r²SCAN run on Ni₂SnGe [P-6m2] finished: number of electrons in occupied 4s states per Ge atom = 1.6, band center ε_4s − EF of occupied Ge states = -8.65 eV, number of electrons in occupied 4p states per Ge atom = 2.9, band center ε_4p − EF of occupied Ge states = -3.46 eV
r²SCAN+rVV10 run on Cs₆H₂BrF₃ [C2/m] finished: number of electrons in occupied 5p states per Cs atom = 5.9, normalized first moment of the occupied Cs 5p projected density of states about the VBM = -8.03 eV, number of electrons in occupied 1s states per H atom = 1.6, normalized first moment of the occupied H 1s projected density of states about the VBM = -0.09 eV, number of electrons in occupied 4p states per Br atom = 5.8, normalized first moment of the occupied Br 4p projected density of states about the VBM = -2.13 eV
r²SCAN run on LaAgAl4 [C2/m] finished: number of electrons in occupied 3p states per Al atom = 2.2, band center ε_3p − EF of occupied Al states = -3.42 eV
r²SCAN+rVV10 run on C₁₅H₁₄BrNO₄ [P1] finished: number of electrons in occupied 2p states per C atom = 2.7, normalized first moment of the occupied C 2p projected density of states about the VBM = -4.82 eV, number of electrons in occupied 1s states per H atom = 0.7, normalized first moment of the occupied H 1s projected density of states about the VBM = -5.25 eV, number of electrons in occupied 2p states per O atom = 4.5, normalized first moment of the occupied O 2p projected density of states about the VBM = -3.83 eV
r²SCAN run on LaAg₄Ga [F-43m] finished: number of electrons in occupied 4s states per Ga atom = 1.4, normalized first moment of the occupied Ga 4s projected density of states about the VBM = -5.69 eV, number of electrons in occupied 4p states per Ga atom = 2.5, normalized first moment of the occupied Ga 4p projected density of states about the VBM = -1.81 eV
r²SCAN+U run on CoCr3P6Te2O24 [P1] finished: number of electrons in occupied 3d states per Co atom = 7.2, normalized first moment of the occupied Co 3d projected density of states about the VBM = -2.38 eV, number of electrons in occupied 3d states per Cr atom = 4.0, normalized first moment of the occupied Cr 3d projected density of states about the VBM = -2.57 eV, number of electrons in occupied 3p states per P atom = 1.0, normalized first moment of the occupied P 3p projected density of states about the VBM = -5.97 eV
r²SCAN+rVV10 run on Na2SnGeBr6 [R3] finished: number of electrons in occupied 5s states per Sn atom = 1.9, normalized first moment of the occupied Sn 5s projected density of states about the VBM = -5.11 eV, number of electrons in occupied 5p states per Sn atom = 1.5, number of electrons in occupied 4s states per Ge atom = 1.9, normalized first moment of the occupied Ge 4s projected density of states about the VBM = -6.42 eV, number of electrons in occupied 4p states per Ge atom = 1.7
r²SCAN+rVV10 run on GeSbTe [Pnna] finished: number of electrons in occupied 4s states per Ge atom = 1.4, normalized first moment of the occupied Ge 4s projected density of states about the VBM = -8.95 eV, number of electrons in occupied 4p states per Ge atom = 2.6, number of electrons in occupied 5s states per Sb atom = 1.7, normalized first moment of the occupied Sb 5s projected density of states about the VBM = -8.71 eV, number of electrons in occupied 5p states per Sb atom = 3.1
r²SCAN+U run on Sr₁₂Co₁₀O₂₇ [P1] finished: number of electrons in occupied 3d states per Co atom = 7.1, normalized first moment of the occupied Co 3d projected density of states about the VBM = -2.96 eV, number of electrons in occupied 2p states per O atom = 5.1, normalized first moment of the occupied O 2p projected density of states about the VBM = -2.79 eV
r²SCAN run on ScMg3 [P4/mmm] finished: number of electrons in occupied 3d states per Sc atom = 2.3, band center ε_3d − EF of occupied Sc states = -0.83 eV
r²SCAN+rVV10 run on Tl₂BeBr₄ [P2₁/m] finished: number of electrons in occupied 6s states per Tl atom = 1.9, normalized first moment of the occupied Tl 6s projected density of states about the VBM = -3.40 eV, number of electrons in occupied 6p states per Tl atom = 0.7, number of electrons in occupied 4p states per Br atom = 5.3, normalized first moment of the occupied Br 4p projected density of states about the VBM = -1.76 eV
r²SCAN run on Y₂IrAu₃Ga₄ [P-4m2] finished: number of electrons in occupied 4d states per Y atom = 2.0, band center ε_4d − EF of occupied Y states = -2.66 eV, number of electrons in occupied 5d states per Ir atom = 8.1, band center ε_5d − EF of occupied Ir states = -2.79 eV, number of electrons in occupied 5d states per Au atom = 9.5, band center ε_5d − EF of occupied Au states = -5.63 eV
r²SCAN+U run on Ce3Th2O9 [Cm] finished: number of electrons in occupied 5d states per Ce atom = 1.3, band center ε_5d − EF of occupied Ce states = -4.50 eV, number of electrons in occupied 4f states per Ce atom = 1.0, band center ε_4f − EF of occupied Ce states = -1.14 eV, number of electrons in occupied 6d states per Th atom = 1.3, band center ε_6d − EF of occupied Th states = -4.90 eV
r²SCAN run on Nb₉Ni₄Ge [I4/mcm] finished: number of electrons in occupied 4d states per Nb atom = 4.3, band center ε_4d − EF of occupied Nb states = -2.21 eV, number of electrons in occupied 3d states per Ni atom = 8.7, band center ε_3d − EF of occupied Ni states = -2.32 eV, number of electrons in occupied 4s states per Ge atom = 1.2, band center ε_4s − EF of occupied Ge states = -9.68 eV
r²SCAN run on BaZn₂GaAl [I-4m2] finished: number of electrons in occupied 5p states per Ba atom = 6.0, band center ε_5p − EF of occupied Ba states = -13.28 eV, number of electrons in occupied 3d states per Zn atom = 10, band center ε_3d − EF of occupied Zn states = -7.32 eV, number of electrons in occupied 4s states per Ga atom = 1.5, band center ε_4s − EF of occupied Ga states = -5.87 eV
r²SCAN+rVV10 run on EuAl₂Se₂S₂ [Cccm] finished: number of electrons in occupied 5d states per Eu atom = 1.2, number of electrons in occupied 4f states per Eu atom = 7.0, normalized first moment of the occupied Eu 4f projected density of states about the VBM = -0.07 eV, number of electrons in occupied 3p states per Al atom = 1.6, number of electrons in occupied 4p states per Se atom = 4.6, normalized first moment of the occupied Se 4p projected density of states about the VBM = -4.17 eV
r²SCAN run on CrGa₂Sb₂ [Ibam] finished: number of electrons in occupied 3d states per Cr atom = 5.2, band center ε_3d − EF of occupied Cr states = -1.99 eV, number of electrons in occupied 4s states per Ga atom = 1.3, band center ε_4s − EF of occupied Ga states = -6.31 eV, number of electrons in occupied 4p states per Ga atom = 2.0, number of electrons in occupied 5s states per Sb atom = 1.5
r²SCAN+rVV10 run on PtP₄F₁₂ [I-43m] finished: number of electrons in occupied 5d states per Pt atom = 9.0, normalized first moment of the occupied Pt 5d projected density of states about the VBM = -3.03 eV, number of electrons in occupied 3p states per P atom = 1.6, normalized first moment of the occupied P 3p projected density of states about the VBM = -5.85 eV, number of electrons in occupied 2p states per F atom = 5.5, normalized first moment of the occupied F 2p projected density of states about the VBM = -5.97 eV
r²SCAN run on La4ZnAl3 [R-3m] finished: number of electrons in occupied 3p states per Al atom = 2.0, band center ε_3p − EF of occupied Al states = -1.36 eV
r²SCAN run on La₂RhGe [P2₁/m] finished: number of electrons in occupied 4s states per Ge atom = 1.4, band center ε_4s − EF of occupied Ge states = -8.29 eV, number of electrons in occupied 4p states per Ge atom = 2.9, band center ε_4p − EF of occupied Ge states = -2.07 eV
r²SCAN run on La4AuAl [P21/m] finished: number of electrons in occupied 5d states per La atom = 2.3, band center ε_5d − EF of occupied La states = -1.38 eV, number of electrons in occupied 4f states per La atom = 0.1, band center ε_4f − EF of occupied La states = -1.13 eV, number of electrons in occupied 5d states per Au atom = 9.5, band center ε_5d − EF of occupied Au states = -4.86 eV
r²SCAN run on CaLa₃In₂ [Pmma] finished: number of electrons in occupied 5p states per In atom = 2.4, band center ε_5p − EF of occupied In states = -1.12 eV
r²SCAN run on Sc4Mg3Zn [P4/mmm] finished: number of electrons in occupied 3d states per Sc atom = 2.1, band center ε_3d − EF of occupied Sc states = -1.04 eV, number of electrons in occupied 3d states per Zn atom = 9.9, band center ε_3d − EF of occupied Zn states = -7.16 eV
r²SCAN run on TiNb₂AlB₈ [P6/mmm] finished: number of electrons in occupied 2p states per B atom = 2.6, band center ε_2p − EF of occupied B states = -5.86 eV
r²SCAN run on Ca₆Tc₂N₆H [R-3] finished: number of electrons in occupied 4d states per Tc atom = 5.3, band center ε_4d − EF of occupied Tc states = -4.91 eV, number of electrons in occupied 2p states per N atom = 4.5, band center ε_2p − EF of occupied N states = -4.19 eV, number of electrons in occupied 1s states per H atom = 1.6, band center ε_1s − EF of occupied H states = -4.50 eV
r²SCAN+U run on Ba₂FeInO₆ [P4/mmm] finished: number of electrons in occupied 5p states per Ba atom = 5.9, band center ε_5p − EF of occupied Ba states = -10.18 eV, number of electrons in occupied 3d states per Fe atom = 5.7, band center ε_3d − EF of occupied Fe states = -5.51 eV, number of electrons in occupied 5s states per In atom = 0.5, band center ε_5s − EF of occupied In states = -5.31 eV
r²SCAN run on U₂W₃Si₄ [P2₁/c] finished: number of electrons in occupied 6d states per U atom = 3.1, band center ε_6d − EF of occupied U states = -3.56 eV, number of electrons in occupied 5f states per U atom = 2.9, band center ε_5f − EF of occupied U states = -0.82 eV, number of electrons in occupied 5d states per W atom = 5.1, band center ε_5d − EF of occupied W states = -2.81 eV
r²SCAN run on ScAgIn₂ [P4/mmm] finished: number of electrons in occupied 3d states per Sc atom = 2.0, band center ε_3d − EF of occupied Sc states = -1.46 eV, number of electrons in occupied 4d states per Ag atom = 9.8, band center ε_4d − EF of occupied Ag states = -5.00 eV, number of electrons in occupied 5s states per In atom = 1.2, band center ε_5s − EF of occupied In states = -5.62 eV
r²SCAN run on BaZn(CO₃)F₂ [P6₃/m] finished: number of electrons in occupied 2p states per O atom = 4.9, normalized first moment of the occupied O 2p projected density of states about the VBM = -3.21 eV, number of electrons in occupied 2p states per F atom = 5.8, normalized first moment of the occupied F 2p projected density of states about the VBM = -2.22 eV
r²SCAN run on Zr₃Cr₈Al [P1] finished: number of electrons in occupied 4d states per Zr atom = 3.1, band center ε_4d − EF of occupied Zr states = -1.78 eV, number of electrons in occupied 3d states per Cr atom = 5.0, band center ε_3d − EF of occupied Cr states = -2.01 eV, number of electrons in occupied 3p states per Al atom = 2.6, band center ε_3p − EF of occupied Al states = -2.81 eV
r²SCAN+U run on Na₂Li₃FeO₄ [Pnnm] finished: number of electrons in occupied 3d states per Fe atom = 5.8, normalized first moment of the occupied Fe 3d projected density of states about the VBM = -4.84 eV, number of electrons in occupied 2p states per O atom = 5.3, normalized first moment of the occupied O 2p projected density of states about the VBM = -2.00 eV
r²SCAN run on Sr₆CdZr(BO₃)₆ [R-3] finished: number of electrons in occupied 2p states per O atom = 5.1, normalized first moment of the occupied O 2p projected density of states about the VBM = -2.37 eV